Computed values

formula; symmetry; case; method; hole effective mass mh* harmonically averaged over directions [m_e]
rhombohedral SrCaO2; R-3m, rhombohedral; 1/1 superlattice; MVS; 0.904